Computed values

Task: estimate the PBEsol result for the (100) surface of Mg3Ge2 (space group P43212) (10.6 Å film).
Answer: WF 3.83 eV

Q: What does HSE06 give for a HfTiNbN3(11-20) slab (space group P3m1) (9.3 Å thin film)?
A: The WF is 2.87 eV.

Task: estimate the HSE06 result for the (001) surface of Y2GeAs (space group Cmcm) (7.9 Å film) (remark: doubtful: this k-mesh is coarse for a metal).
Answer: WF 3.23 eV

Task: estimate the r2SCAN result for a Pt3Au(110) slab (space group Pmmm) (9.1 Å thin film).
Answer: WF 5.63 eV

Q: What does r2SCAN+D4 give for an AgGa2AsSe2(100) slab (space group I-4m2) (6.0 Å thin film) (remark: doubtful)?
A: The WF is 4.68 eV.

Task: estimate the r2SCAN result for a Sc2Ag2C(10-11) slab (space group R-3m) (11.2 Å thin film) (remark: doubtful: the cells may differ in a second way, such as a distortion that only some of them made, so their differences needn't come from the stated change).
Answer: WF 2.95 eV

Q: What does r2SCAN give for a MgScPt(10-10) slab (space group P-62m) (12.3 Å thin film)?
A: The WF is 3.37 eV.

Q: What does r2SCAN give for a (10-10)-oriented film of LaRhGa (~12 Å thick, indexed on the ordered crystal's axes)?
A: The WF is 2.53 eV.

Q: What does PBEsol give for a Ta2WMoP4(11-20) slab (space group P-6m2) (8.1 Å thin film)?
A: The WF is 4.43 eV.

Q: What does LDA give for the (11-20) surface of ScMoC2 (space group P63/mmc) (7.8 Å film)?
A: The WF is 3.94 eV.

Q: What does v2-sregTM give for a (11-20)-oriented film of SrAl2H2 (~14 Å thick)?
A: The WF is 3.86 eV.

Task: estimate the r2SCAN result for a (11-20)-oriented film of Mg2YAs2 (around 11 Å in thickness, indices relative to the ordered structure's axes, outermost Mg exchanged for Cd).
Answer: WF 4.10 eV

Task: estimate the PBEsol result for a (001) film of Ni5GeAs2 (about 11 Å thick (on the ordered crystal's own axes)).
Answer: WF 4.96 eV

Task: estimate the PBEsol result for a La2NiSn4(010) slab (space group Amm2) (9.0 Å thin film).
Answer: WF 3.90 eV

Q: What does HSE06 give for a Sc2InSe(11-20) slab (space group R-3m) (3.6 Å thin film)?
A: The WF is 3.51 eV.

Task: estimate the PBEsol result for the (110) surface of Sr2MgAu (space group P4/mmm) (10.8 Å film).
Answer: WF 2.67 eV

Q: What does MVS give for a BaMgPt2Al(100) slab (space group I-4m2) (4.3 Å thin film)?
A: The WF is 2.50 eV.

Task: estimate the PBEsol result for a Mg4IrCu(101) slab (space group P4/mmm) (9.1 Å thin film).
Answer: WF 3.22 eV

Task: estimate the HSE06 result for a Mg2PtSn(110) slab (space group P4/mmm) (6.6 Å thin film) (remark: doubtful).
Answer: WF 4.20 eV

Task: estimate the HSE12s result for a Mg4Zr5(100) slab (space group I4/mmm) (14.1 Å thin film).
Answer: WF 3.27 eV

Task: estimate the LDA result for a Co5Pd(10-10) slab (space group P-3m1) (6.6 Å thin film).
Answer: WF 4.81 eV

Q: What does BLYP give for a SrAuSn2(001) slab (space group Cmcm) (9.3 Å thin film)?
A: The WF is 3.60 eV.

Q: What does PBEsol give for the (100) surface of LaMn2SiN (space group Cmcm) (7.6 Å film) (remark: not the ground state)?
A: The WF is 3.62 eV.

Task: estimate the HSE12s result for a (110) film of Sc4PdIn3 (about 9 Å thick (on the ordered crystal's own axes), with Ga for the outermost In).
Answer: WF 3.60 eV

Task: estimate the r2SCAN+SOC result for a SrScHfPt2(100) slab (space group I-4m2) (6.8 Å thin film).
Answer: WF 3.50 eV

Task: estimate the r2SCAN result for the (100) surface of NbWGe4 (space group C2/m) (12.5 Å film).
Answer: WF 4.33 eV

Task: estimate the HSE06 result for an In2Al(001) slab (space group C2/c) (11.1 Å thin film).
Answer: WF 3.95 eV

Task: estimate the MS-PBEl result for a neutral Se-on-Mo antisite (site 3 of 4) in a sheet of TiMo4S8Se2 (30 atoms per supercell) (remark: doubtful).
Answer: WF 5.47 eV

Task: estimate the rMS-RPBEl result for a CrAu8Ag2(100) slab (space group P-1) (9.8 Å thin film) (remark: not the ground state).
Answer: WF 4.73 eV

Q: What does PBEsol give for a (101)-oriented film of Ca4PtAu (~12 Å thick ({111} of the parent cubic lattice), outermost Ca replaced by Y)?
A: The WF is 2.82 eV.

In the lab, Ir (Fm-3m) shows a work function of 5.35 eV.
Task: estimate the PBEsol result for an Ir(0001) slab (space group P6_3/mmc) (4.4 Å thin film).
Answer: WF 5.54 eV

Q: What does r2SCAN+SOC give for a Nb2W(001) slab (space group I4/mmm) (19.4 Å thin film)?
A: The WF is 3.84 eV.